Simulation summary

Within DFT (r2SCAN), Pt4Cu2In2B (space group I4/mmm) is found to have an interband ε2 (0.5 eV) of 31, an interband ε2 (0.75 eV) of 34, an interband ε2 (1 eV) of 24, an interband ε2 (1.25 eV) of 15, an interband ε2 (1.5 eV) of 12 and an interband ε2 (2 eV) of 15.
Within DFT (r2SCAN), Ca2Ni3CuSb4 (space group P-4m2) is found to have an electrons per atom (filled shells, Ni 3d) of 9.0, a band centre from the Fermi level (filled shells, Ni 3d) of -1.88 eV, an electrons per atom (filled shells, Cu 3d) of 9.8, a band centre from the Fermi level (filled shells, Cu 3d) of -3.29 eV, an electrons per atom (filled shells, Sb 5s) of 1.7 and a band centre from the Fermi level (filled shells, Sb 5s) of -9.92 eV.
Within DFT (r2SCAN), TiSiS (space group P4/nmm) is found to have a states at the Fermi level of 0.22 per eV per atom.
Within DFT (r2SCAN), Co1 La2 Ni1 (space group Amm2, orthorhombic) is found to have a field gradient Vzz (Co) of 1.80 ×10²¹ V/m², a field gradient's asymmetry (Co) of 0.83, a quadrupole coupling size (Co) of 18.3 MHz, a highest NQR line (Co) of 3.63 MHz, a field gradient Vzz (Ni) of -3.26 ×10²¹ V/m² and a field gradient's asymmetry (Ni) of 0.97.
Fe1 N2 Sr2 (space group C2/m, monoclinic) was studied in DFT (r2SCAN), where its shear modulus equals 31.5 GPa, its Young's modulus equals 80.3 GPa, its Poisson ratio equals 0.28, its density equals 4.70 g/cm³, its hydrostatic bulk modulus equals 54.9 GPa and its universal anisotropy index equals 1.4.
Within hybrid DFT (HSE06), Am1 Ge1 O1 (space group R-3m, rhombohedral) is found to have a calculated least direct gap of 1.52 eV.
Ir1 Ni4 Rh7 (space group P-1, triclinic) was studied in DFT (r2SCAN), where its states at the Fermi level equals 1.21 per eV per atom.
Cu1 Hg2 I6 Rb1 (space group P1, triclinic) was studied in r2SCAN+rVV10, where its quadrupole coupling size (Cu) equals 9.65 MHz and its highest NQR line (Cu) equals 5.16 MHz.
Ba2OClF (space group P3m1) was studied in r2SCAN+rVV10 shifted to the HSE06 gap, where its refractive index at long wavelengths equals 1.73, its electronic permittivity equals 3.00, its refractive index at 589 nm equals 1.76, its birefringence at long wavelengths equals 0.024, its birefringence at 589 nm equals 0.025 and its Abbe number equals 40.
Ba1 Ca1 Cl6 In2 (space group R3, rhombohedral) was studied in r2SCAN+rVV10, where its electron mass (in the ab plane) equals 1.3 m_e and its electron mass (along c) equals 0.73 m_e.
Ge2 Pd1 Rh2 (space group P4/mbm, tetragonal) was studied in DFT (r2SCAN), where its volume equals 14.5 Å³ per atom.
Al3 Hf2 Ir2 Ni1 Sc1 (space group Amm2, orthorhombic) was studied in DFT (r2SCAN), where its calculated band gap with spin-orbit coupling equals 0.00 eV.
C7H4O3S (space group P21/c, monoclinic) was studied in r2SCAN+rVV10, where its field gradient Vzz (S) equals -18.6 ×10²¹ V/m², its field gradient's asymmetry (S) equals 0.98, its quadrupole coupling size (S) equals 31.2 MHz and its highest NQR line (S) equals 17.9 MHz.
Within DFT (r2SCAN), La3 Ni2 Pt13 (space group P6/mmm, hexagonal) is found to have a nearest neighbours (Ni–Pt) of 2.53 Å, a nearest neighbours (Pt–Pt) of 2.70 Å, a nearest neighbours (La–Ni) of 3.12 Å and a nearest neighbours (La–Pt) of 3.12 Å.
Cu4 Ge4 U3 (space group Immm, orthorhombic) was studied in DFT (r2SCAN), where its formation energy equals -0.37 eV per atom.
Within DFT (r2SCAN), Ag2 Ba1 H6 Sr1 (space group C2/c, monoclinic) is found to have an electron effective mass of 0.58 electron masses.
As3 In1 Zn4 (space group R-3m, rhombohedral) was studied in DFT (r2SCAN), where its plasma frequency equals 2.38 eV, its rms Fermi velocity equals 6.46 ×10⁵ m/s, its resistivity times mean free path equals 58.0 ×10⁻¹⁶ Ω m², its lowest plasma frequency equals 2.03 eV, its highest plasma frequency equals 2.95 eV and its resistivity times mean free path along best axis equals 40.2 ×10⁻¹⁶ Ω m².
CuAuGa4 (space group P4/mmm) was studied in DFT (r2SCAN), where its interband ε2 (3 eV) equals 12 and its interband ε2 (5 eV) equals 4.0.
Within DFT (r2SCAN), the 99Ru Mössbauer spectrum of Al1 Ir1 Mn1 Ru1 (space group F-43m, cubic) is found to have an isomer shift against Ru metal (Ru) of -0.37 mm/s, a quadrupole coupling (Ru) of 0.00 mm/s, a field gradient Vzz (Ru) of 0.009 ×10²¹ V/m² and a field gradient's asymmetry (Ru) of 0.00.
Within DFT (r2SCAN), Rh1 Ru1 Ta2 (space group I4/mmm, tetragonal) is found to have a states at the Fermi level per eV per atom of its element (Ta 5d) of 1.19, a states at the Fermi level per eV per atom of its element (Ru 4d) of 0.57 and a states at the Fermi level per eV per atom of its element (Rh 4d) of 0.73.
YPd6Au2 (space group P42/mnm) was studied in DFT (r2SCAN), where its electrons per atom (filled shells, Y 4d) equals 2.0, its band centre from the Fermi level (filled shells, Y 4d) equals -3.13 eV, its electrons per atom (filled shells, Pd 4d) equals 9.4, its band centre from the Fermi level (filled shells, Pd 4d) equals -2.29 eV, its electrons per atom (filled shells, Au 5d) equals 9.7 and its band centre from the Fermi level (filled shells, Au 5d) equals -4.34 eV.
Within DFT (r2SCAN), Cm(OH)3 (space group P63/m, hexagonal) is found to have a mean Bader charge (Cm) of 2.22 e, a mean Bader charge (O) of -1.28 e and a mean Bader charge (H) of 0.54 e.
Ti4Zn2In3 (space group C2/m) was studied in DFT (r2SCAN), where its largest spin moment within a sphere equals 1.01 μB.
TiCr6Mn2 (space group C2/m) was studied in DFT (r2SCAN), where its electrons per atom (filled shells, Ti 3d) equals 3.0, its band centre from the Fermi level (filled shells, Ti 3d) equals -1.68 eV, its electrons per atom (filled shells, Cr 3d) equals 5.1, its band centre from the Fermi level (filled shells, Cr 3d) equals -2.57 eV, its electrons per atom (filled shells, Mn 3d) equals 5.7 and its band centre from the Fermi level (filled shells, Mn 3d) equals -3.06 eV.